First-principles data

At the binary-encounter-Bethe (BEB) theory on Hartree-Fock orbitals with an ωB97M-V threshold level, gaseous Ta(O)Me (name: methyloxotantalum) (remark: not checked against measurements; Hartree-Fock's electronic state may differ from DFT's; spin-contaminated) shows a peak total electron-impact ionization cross section of 9.63 Å² and an electron energy at the peak of the ionization cross section of 70 eV. According to binary-encounter-Bethe (BEB) theory on Hartree-Fock orbitals with an ωB97M-V threshold, gaseous NiH (name: nickel monohydride) (remark: not checked against measurements; Hartree-Fock's electronic state may differ from DFT's) has a peak total electron-impact ionization cross section of 3.80 Å² and an electron energy at the peak of the ionization cross section of 65 eV. According to binary-encounter-Bethe (BEB) theory on Hartree-Fock orbitals with an ωB97M-V threshold, gaseous Zr(OMe)2 (name: dimethoxozirconium) (remark: not checked against measurements; Hartree-Fock's electronic state may differ from DFT's; a ground state's spin is unsure; spin-contaminated) has a peak total electron-impact ionization cross section of 14.2 Å² and an electron energy at the peak of the ionization cross section of 72 eV. According to binary-encounter-Bethe (BEB) theory on Hartree-Fock orbitals with an ωB97M-V threshold, gaseous Mn(MeCp)(CO)3 (name: tricarbonyl(methylcyclopentadienyl)manganese) (remark: not checked against measurements; its ionization threshold is unsure; Hartree-Fock's electronic state may differ from DFT's) has a peak total electron-impact ionization cross section of 23.7 Å² and an electron energy at the peak of the ionization cross section of 87 eV. According to binary-encounter-Bethe (BEB) theory on Hartree-Fock orbitals with an ωB97M-V threshold, gaseous ZnCl(OtBu) (name: (tert-butoxo)chlorozinc) (remark: not checked against measurements) has a peak total electron-impact ionization cross section of 17.2 Å² and an electron energy at the peak of the ionization cross section of 81 eV. According to binary-encounter-Bethe (BEB) theory on Hartree-Fock orbitals with an ωB97M-V threshold, gaseous SiF4(PMe3) (name: tetrafluoro(trimethylphosphine)silicon) (remark: not checked against measurements) has a peak total electron-impact ionization cross section of 16.4 Å² and an electron energy at the peak of the ionization cross section of 92 eV. According to binary-encounter-Bethe (BEB) theory on Hartree-Fock orbitals with an ωB97M-V threshold, gaseous Mg(allyl) (name: (allyl)magnesium) (remark: not checked against measurements) has a peak total electron-impact ionization cross section of 11.1 Å² and an electron energy at the peak of the ionization cross section of 59 eV. According to binary-encounter-Bethe (BEB) theory on Hartree-Fock orbitals with an ωB97M-V threshold, gaseous LaH (name: lanthanum monohydride) (remark: not checked against measurements; its ionization threshold is unsure; Hartree-Fock's electronic state may differ from DFT's; spin-contaminated) has a peak total electron-impact ionization cross section of 9.59 Å² and an electron energy at the peak of the ionization cross section of 38 eV.